Simulation summary

r2SCAN+rVV10 gives the reaction Mo(CO)6 → Mo(CO)5* + CO* at a full inhibitor layer of (dimethylamino)trimethylsilane (bound by SiMe3(NMe2) → SiC5H14N* + ½ H2; 2.0 per nm²) on W(110) (clean surface) (1.48 nm² cell) (remark: not checked against measurements; from a constrained structure, not a true saddle; the inhibitors move aside, over an unknown barrier; the top may be a constrained point on the way into the layer) an apparent activation energy relative to the separated reactants of -0.55 eV and a ΔETS, inhibited minus uninhibited surface, each at its best site of 5.05 eV.

r2SCAN-D4//ωB97X-D3(BJ) predicts that the ligand redistribution Rh(CH₂CHCH₂)₃(g) + AlH₃(g) → RhH(CH₂CHCH₂)₂(g) + AlH₂(CH₂CHCH₂)(g) (remark: not checked against measurements) has a 298 K reaction enthalpy of -7.9 kJ/mol.

optB88-vdW//rev-vdW-DF2 gives MoCl₅* + Si* → MoCl₄* + SiCl* on Si-terminated Mo₅Si₃(110) (remark: the same calculation in rev-vdW-DF2 missed its lab check; further bonds break past the saddle) an Ea relative to separately adsorbed reactants of 1.05 eV.

r²SCAN gives vacant O site near the boundary between non-crystalline HfO₂ and non-crystalline In₂O₃ (5.4 Å into the amorphous HfO2 from interface 1) (remark: one site in one model; one charge is only metastable; the same calculation in HSE06 missed its lab check) a +1/0 trap level above the valence band edge of amorphous In₂O₃ of 2.28 eV.

PBEsol gives wurtzite AlN containing 4.17 at.% iron relative to total cations (stress-free, one quasi-random Al46Fe2N48 cell, single domain) (remark: not checked against measurements) an elastic constant C11 of 370 GPa, an elastic constant C12 of 137 GPa, an elastic constant C13 of 110 GPa, an elastic constant C33 of 348 GPa and an elastic constant C44 of 107 GPa.

r2SCAN+rVV10 predicts that interstitial H near the interface of h-BN on monolayer MoS2 (0.5 Å into the h-BN from interface 1, bonded to 1 N at charge +1, bonded to 1 S at charge -1, Fermi level at the VBM of monolayer MoS2, against H2 molecules) (remark: one site in one model; not converged with the cell's size; not checked against measurements) has a formation energy of the +1 charge state of -0.38 eV and a formation energy of the -1 charge state of 3.18 eV.

HSE06 predicts that N_O–v_O in hafnium orthosilicate (HfSiO₄) [I4₁/amd] (charge +2, spin 1/2, about Cs symmetry, nucleus: Hf with 6 O at 2.00 to 2.21 Å and 1 N at 2.26 Å, 2.26 Å from the atom with the most spin) (remark: the isotropic part lacks core polarization) has a Hf-177 isotropic HFCC of -19.1 MHz and a ¹⁷⁷Hf dipolar HFC A_dip (A∥ = A_iso + 2A_dip) of -0.92 MHz.

rev-vdW-DF2 on r2SCAN+rVV10 geometries predicts that the reaction Si-O + H2S → Si-SH + H-O of one molecule with one Si-O bond in organosilicate glass (SiCOH) with CH3/Si = 2/3 (Si₂₇C₁₈O₄₅H₅₄ model) (lowest found in a search over such bonds) (remark: barely checked against measurements; the glass is a bond-switching model; probably about 0.2 eV too low, to judge by coupled cluster on molecules) has an energy of the transition state with respect to the separated reactants (free molecule and glass) of 1.32 eV.

transition-state theory on r2SCAN+rVV10 predicts that the reaction [C5H7O2]* + MoCl5 → Cl* + [C5H7O2]MoCl4* at a full inhibitor layer of acetylacetone (enol) (bound by Hacac → C5H7O2* + ½ H2; 3.3 per nm²) on Mo(110) (clean surface) (1.54 nm² cell, gas at 10 Pa) (remark: not checked against measurements; each molecule is taken to wait as the bound ion; from a constrained structure, not a true saddle; the adsorbed precursor is ionized, so this holds only at about one per cell; with estimated vibrations) has an Arrhenius activation energy Ea with the adsorbed state as initial state, T = 400 °C of 1.33 eV, a log10(A / s⁻¹) for the reaction from the adsorbed state at 400 °C of 12.0, a log10 of the rate constant from the adsorbed state in s⁻¹ at 400 °C of 2.0 and a log10 of the forward rate per site in s⁻¹ at 400 °C, ignoring the reverse reaction of 1.9.

DD-PBE0 predicts that an O vacancy holding two H in amorphous In-Ga-Zn oxide (In:Ga:Zn = 3:2:1) (8 sampled sites that can trap electrons, Fermi level at the conduction band minimum) (remark: a learned potential made the glass; not checked against measurements) has a fraction of sites where charge state +2 has the lowest formation energy of 100 %.

CCSD(T)//ωB97X-D3(BJ) gives electron-impact cracking of CuF(NH₂) gas to Cu(NH₂)⁺ + F + 2e⁻ (remark: not checked against measurements) a minimum energy thermochemically required for the reaction at 0 K of 12.11 eV.

r2SCAN+rVV10 gives C at the coincidence interface of Cu(111) with two sheets of graphene (most stable site, one solute atom per 0.66 nm², matched at 12:13 surface cells, rotated by 16.1°, graphene strained by -1.5% and -1.5%) (remark: an idealized interface, with no sites tried inside the graphene) a distance from the C solute to the nearest Cu atom of 1.87 Å, a Q_Bader(C solute) of -1.00 e, a Hirshfeld magnetic moment of the C solute of 0.00 μB and a V_Voronoi of the C solute of 7.2 Å3.

harmonic transition-state theory on RPBE//rev-vdW-DF2 predicts that cyclo[CCH₂CH₂CHCHCHCH₂CH]* + * → cyclo[CCCH₂CH₂CHCHCHCH₂]* + H* over Rh(211) has a decadic logarithm of the forward rate coefficient in s⁻¹ at 200 °C of 7.1, a decadic logarithm of the forward rate coefficient in s⁻¹ at 300 °C of 8.2, a decadic logarithm of the forward rate coefficient in s⁻¹ at 400 °C of 8.9 and a base-10 logarithm of the per-site reverse rate constant in s⁻¹ at 300 °C and unit coverages of 4.1.

binary-encounter-Bethe (BEB) theory on Hartree-Fock orbitals with an ωB97M-V threshold gives gaseous SiF2(NH3) (name: amminedifluorosilicon) (remark: not checked against measurements) an electron-impact ionisation rate coefficient for Maxwellian electrons at kT = 2 eV of 3e-16 m³/s, an electron-impact ionisation rate coefficient for Maxwellian electrons at kT = 3 eV of 1.8e-15 m³/s, an electron-impact ionisation rate coefficient for Maxwellian electrons at kT = 5 eV of 9.8e-15 m³/s and an electron-impact ionisation rate coefficient for Maxwellian electrons at kT = 10 eV of 4.8e-14 m³/s.

transition-state theory on optB88-vdW//r2SCAN+rVV10 predicts that RuO4 adsorbed on a full inhibitor layer of 3-hexyne (bound by hexyne → C6H9* + ½ H2; 3.2 per nm²), less one molecule per cell, on Ru(0001) (clean surface) (1.57 nm² cell, gas at 10 Pa) (remark: not checked against measurements; with estimated vibrations) has a log10(equilibrium coverage) of the molecularly adsorbed species at 250 °C, as a fraction of sites and with reactions neglected of 0.0.

a collision-limit estimate on r2SCAN-D4//PBE0-D3(BJ) gives the gas-phase reaction Zr(NMe2)3(OH) → Zr(NMe2)3 + OH (remark: not checked against measurements) an upper bound on log10(k∞/s⁻¹) at 200 °C of -40.2, an upper bound on log10(k∞/s⁻¹) at 300 °C of -30.4 and an upper bound on log10(k∞/s⁻¹) at 400 °C of -23.4.

r²SCAN gives Al_Si–Coᵢ in silicon (Si) (charge 0, C3v symmetry, atom: the defect's Al, with 4 Si and 1 Co as neighbours) (remark: further local modes may be missing) a largest wavenumber from the one-atom partial Hessian (rest of the lattice frozen) of 423 cm-1, a second-highest vibrational wavenumber from the single-atom partial Hessian (all other atoms frozen) of 290 cm-1, an Einstein wavenumber along the softest principal axis (all other atoms fixed) of 290 cm-1 and a highest vibrational frequency from a single-atom partial Hessian (all other atoms frozen, 64-site supercell) of 429 cm-1.

ωB97X-D3(BJ) gives gaseous ZnF(acac) (name: (acetylacetonato)fluorozinc) a zero-point energy correction of 3.141 eV.

harmonic transition-state theory on r2SCAN+rVV10//rev-vdW-DF2 predicts that the reaction TiCl4* + AlH3* → AlH3Cl* + TiCl3* on Al-terminated γ-TiAl(110) (remark: the same calculation in rev-vdW-DF2 missed its lab check on barriers; the slab's lower magnetic state isn't used) has a log10(kf/s⁻¹) at 200 °C, per site at unit coverages of 7.8, a log10(kf/s⁻¹) at 300 °C, per site at unit coverages of 8.7 and a log10(kf/s⁻¹) at 400 °C, per site at unit coverages of 9.2.

HSE06-D3(BJ)//r2SCAN+rVV10 predicts that the reaction C4H12NOSi* + H* → C4H13NOSi at a full inhibitor layer of bis(dimethylamino)dimethylsilane (bound by SiMe2(NMe2)2 + H* → SiC4H12N* + C2H7N; 2.0 per nm²) on β-Si₃N₄(0001) with 6.0 OH/nm² and 6.0 NH/nm² (1.50 nm² cell) (remark: r2SCAN+rVV10 missed its lab check on layers' densities and losses; the product isn't quite the equation's; the slab has a lower form) has a reaction energy to the separated products of 4.59 eV.

rev-vdW-DF2//r2SCAN+rVV10 gives the reaction RuO4 → RuO3* + O* at a full inhibitor layer of isopropanol (bound by iPrOH → C3H7O* + ½ H2; 5.0 per nm²) on clean TiN (100) facet (1.78 nm² cell) (remark: not checked against measurements; from a constrained structure, not a true saddle; its electronic state is in doubt; other bonds change too) an apparent activation energy relative to the separated reactants of -3.03 eV, an activation energy from the adsorbed state of 0.76 eV and a ΔETS, inhibited minus uninhibited surface, each at its best site of 2.59 eV.

HSE06//r2SCAN+rVV10 predicts that α-quartz SiO₂(0001) with 9.7 nm⁻² geminal silanols, after Cl substitution of 6.3 nm⁻² OH (1.44 nm² cell) has a valence band maximum of the slab relative to vacuum of -8.91 eV and an E_CBM − E_vac of the slab of -2.01 eV.

PBEsol (partly with r2SCAN force constants) + T-matrix and Boltzmann transport gives the point defect B_Ga in gallium(III) phosphide (GaP) (neutral, 1e20 defects/cm³) (remark: the same calculation in r2SCAN missed its lab check) a reduction in lattice thermal conductivity at room temperature of 44 % and a Δ(1/κ) at room temperature of 8.1 m K/kW.

r²SCAN gives an O atom (bonded to 2 In and 1 Zn; 3.83 Å from the defect) at interstitial H (charge -1; as a hydroxyl; nearest metals Zn at 2.0 Å, Zn at 2.2 Å, Zn at 2.6 Å, In at 2.6 Å and Zn at 2.7 Å) in amorphous In-Zn oxide (In:Zn = 1:3) (remark: such values missed their lab check; a learned potential made the glass; it may ionize in a larger cell; metals trap two of the electrons, and in HSE06 such forms are almost never as stable as charge +1; the sign means little, as η is near 1) an oxygen-17 quadrupolar coupling C_Q of -4.26 MHz and a quadrupole asymmetry parameter η of 0.91.

LAK on r2SCAN geometries gives 4H-SiC (P63mc) with Sn on 2.78% of the Si sites (1.3×10²¹ cm⁻³) (periodic array of neutral dopants, site beside 4 C (hexagonal), at the undoped r2SCAN lattice, site symmetry 3m, no spin-orbit coupling) (remark: not checked against measurements; another form is close in energy, and other methods may prefer it) a number of free charge carriers in the host bands per impurity atom of 0.00.

r²SCAN gives (111) cleavage through a layer of substitutional Re on Al sites in aluminum (Al) [Fm3̄m] (3.63 Re per nm² or 1 per 4 primitive cells of the plane, neutral cell, cut between atomic planes 2.30 Å apart, with Re on the relaxed surface after cleaving) a work function φ (of the face with Re) of 4.29 eV.

RPBE//rev-vdW-DF2 predicts that the reaction tmm* → CH2C(CH)CH2* + H* on Al-terminated θ-CuAl2(001) (tmm: trimethylenemethane) (remark: not checked against measurements; the surface itself rearranges) has a reaction energy E_rxn, non-interacting separate adsorbates of 0.81 eV.

r²SCAN predicts that an O vacancy (charge +1) in low-density amorphous structure of InGaZnO₄ at 4.75 grams per cubic centimetre (remark: not checked against measurements; a learned potential made the glass; such forms are almost never the stable ones; some sites may ionize in a larger cell) has a site-averaged root-mean-square width of the overall ESR hyperfine envelope from In, Ga and H nuclei (31 sites) of 265.7 mT, a standard deviation σ of the entire electron paramagnetic resonance spectrum due to indium, gallium and hydrogen hyperfine splittings, smallest of 31 sites of 53.8 mT, a square root of the second central moment of the full In, Ga and H EPR hyperfine pattern, maximum over 31 sites of 683.4 mT and a 1σ variation in the total rms hyperfine broadening of the ESR spectrum by In, Ga and H nuclei over 31 sites of 158.7 mT.

transition-state theory on r2SCAN+rVV10 predicts that the reaction Ru(dmbd)(CO)2* + H2 → Ru(dmbd)(CO)2(H2) (which leaves the surface) on OH-terminated amorphous Al₂O₃ (7.2 groups/nm²) bearing Ru(dmbd)(CO)₂* formed from Ru(dmbd)(CO)₃ by CO elimination (1.11 nm² cell, gas at 10 Pa) (remark: not checked against measurements; one patch of a glass that a learned potential made; the slab has a lower form) has a log10 of the net rate per site in s⁻¹ at 150 °C, for this reaction in the absence of competing ones of -4.2, a log10 of the net rate per site in s⁻¹ at 250 °C, for this reaction in the absence of competing ones of -2.6, a log10 of the net rate per site in s⁻¹ at 350 °C, for this reaction in the absence of competing ones of -1.5 and a log10 of the net rate per site in s⁻¹ at 450 °C, for this reaction in the absence of competing ones of -0.7.

r2SCAN+rVV10//rev-vdW-DF2 predicts that SiH₂OCH(CH₂N(CH₃)₂)(CH₃) on a δ-Ni₂Si(100) surface with an outermost Ni layer (Miller indices for b < a < c) (remark: the same calculation in rev-vdW-DF2 missed its lab check) has an E_f vs. CH₄(g), NH₃(g), H₂O(g), SiH₄(g) and H₂(g) of 1.11 eV.

r²SCAN predicts that 4H-SiC (P63mc) with a substitutional N concentration of 3.0×10²¹/cm³ (6.25% of C lattice sites) (periodic array of neutral dopants, site beside 4 Si (quasi-cubic), at the undoped r2SCAN lattice, site symmetry 3m, no spin-orbit coupling) (remark: the same calculation in HSE06 missed its lab check; another form is close in energy, and other methods may prefer it) has a c-axis electron conductivity mass of the pristine host under equivalent rigid-band n-type doping of 1.37 m₀ and an optical effective mass for E ⊥ c (pure host, rigid bands, equal electron count) of 0.388 m₀.

RPBE//r2SCAN+rVV10 predicts that the etch step Cl2(g) → Cl (on the site's neighbour Ge and the site's own Ge) + Cl (on the site's own Ge), with the surface's Ge-Ge parted (the first reaction of Cl2 near the Ge-Si back bond of (*Ge)(*Si)GeCl2; once the site has reacted with 1 Cl2) on Si₀.₅Ge₀.₅(100)(2×1) with two Cl per dimer (one on each atom) (at a site with one Ge that starts bonded to Cl at 2.18, Cl at 2.27, Si at 2.44 and Ge at 2.52 Å, 1.22 nm² cell) (remark: not checked against measurements; includes the strain of a crowded layer; one random arrangement of the alloy) has a binding energy of the reactant to the surface (negative if bound) of 0.11 eV and a product energy relative to the separated reactants of -0.55 eV.